DFT results

Q: What does MPB, on r²SCAN with the gap of HSE06 give for AlSi4C4N [Cmc21]?
A: The minimum pitch between two waveguides at 450 nm is 523 nm.